Compound & Symmetry & Functional & Remark & E_f [eV atom⁻¹] \\
\hline
Al2NP & P3m1 & rVV10 & - & -0.76 \\
Th2AsPTe2 & P-4m2 & LAK & doubtful: it includes the strain energy of another functional's geometry & -1.23 \\